{"compound": "AgIn", "space_group": "R-3m", "system": "+3% biaxial strain in the (0001) plane", "method": "LDA", "computed bandgap energy [eV]": 0.00}
{"compound": "PtTa4C4Sn", "space_group": "P3m1", "method": "PBE", "computed bandgap energy [eV]": 0.00}
{"compound": "La2NiGeO6", "space_group": "P4/mmm", "method": "PBEsol", "computed bandgap energy [eV]": 0.00}
{"compound": "alpha-GaN", "method": "GW (G0W0 from PBE)", "computed bandgap energy [eV]": 3.27, "expt.": "band gap = 3.42 eV (direct)"}
{"compound": "BaSrRu2O6", "space_group": "P4/mmm", "system": "-3% biaxial strain in the (001) plane", "method": "WC", "computed bandgap energy [eV]": 0.00}
{"compound": "PbGeS2Se2", "system": "sheet, on the lattice of SnGeS2Se2", "method": "PBE", "computed bandgap energy [eV]": 0.00}
{"compound": "Pb2SnTiS6", "space_group": "Pmm2", "method": "PBE", "computed bandgap energy [eV]": 0.00}
{"compound": "K2TaSbO6", "space_group": "R-3", "system": "on the lattice of Ag2TaSbO6", "method": "HSE06@PBE", "computed bandgap energy [eV]": 4.82}